DFT results

Calculations on the reaction Ru(acac)3 → Ru(acac)2* + acac* (Ru(acac)3 = tris(acetylacetonato)ruthenium) on clean (110) facet of W (1.48 nm² cell) with RPBE//r2SCAN+rVV10 (remark: r2SCAN+rVV10 missed its lab check on barriers; a higher saddle may lie on the way; a lower path may exist; a structure isn't fully relaxed) yield an ETS − E(separated reactants) of -1.28 eV. Calculations on H2 adsorbed on amorphous HfO2 with 6.7 OH per nm², functionalized through O-H* + Ru(cymene)(chd) → O-Ru(cymene)(chd·H)*, chd = cyclohexadiene (1.19 nm² cell, gas at 10 Pa) with transition-state theory on HSE06-D3(BJ)//r2SCAN+rVV10 (remark: not checked against measurements; one patch of a glass that a learned potential made) yield a base-10 logarithm of the equilibrium fractional coverage of the intact adsorbate at 250 °C, without reactions of -7.7. Calculations on the reaction MoO2Cl2 → MoO2Cl2* (between the inhibitors) at a full inhibitor layer of 2,2,6,6-tetramethyl-3,5-heptanedione (enol) (bound by Hthd → C11H19O2* + ½ H2; 1.7 per nm²) on bare TiN(100) (1.78 nm² cell) with optB88-vdW//r2SCAN+rVV10 (remark: not checked against measurements; its electronic state is in doubt; the adsorbed precursor is ionized, so this holds only at about one per cell; the top may be a constrained point on the way into the layer) yield a reaction barrier from the adsorbed state of 0.20 eV. Calculations on N2H4 adsorbed on a full inhibitor layer of acetic acid (bound by AcOH + OH* → C2H3O2* + H2O; 0.7 per nm²) on methylated amorphous SiO2 as a model for SiOCH, with 2.8 Si–CH3 nm⁻² and 1.4 OH nm⁻² (1.45 nm² cell, gas at 10 Pa) with transition-state theory on HSE06-D3(BJ)//r2SCAN+rVV10 (remark: r2SCAN+rVV10 missed its lab check on layers' densities and losses; one patch of a glass that a learned potential made; the slab may have a lower form) yield a base-10 logarithm of the equilibrium fractional coverage of the intact adsorbate at 250 °C, without reactions of -8.9. Calculations on (cyclopentadienyl)trimethoxohafnium adsorbed on a full inhibitor layer of acetylacetone (enol) (bound by Hacac → C5H7O2* + ½ H2; 2.7 per nm²), less one molecule per cell, on clean (111) facet of Cu (1.48 nm² cell, gas at 10 Pa) with transition-state theory on rev-vdW-DF2//r2SCAN+rVV10 (remark: not checked against measurements; the inhibitors move aside, over an unknown barrier; with estimated vibrations) yield a base-10 logarithm of the equilibrium fractional coverage of the intact adsorbate at 250 °C, without reactions of -12.8. With r2SCAN+rVV10, we obtain for the reaction HfCp(NMe2)3 → Hf(C5H5)(NMe2)2* + NMe2* (HfCp(NMe2)3 = (cyclopentadienyl)tris(dimethylamido)hafnium) at a full inhibitor layer of butyl(dimethylamino)dimethylsilane (bound by SiMe2(nBu)(NMe2) → SiC8H20N* + ½ H2; 1.9 per nm²) on clean (0001) facet of Ru (1.57 nm² cell) (remark: the inhibitors move aside, over an unknown barrier) a qB(reacting Ru, TS) from Bader charge analysis of 0.16 e, a qB(reacting Hf, TS) from Bader charge analysis of 2.24 e and a qB(reacting N, TS) from Bader charge analysis of -1.09 e.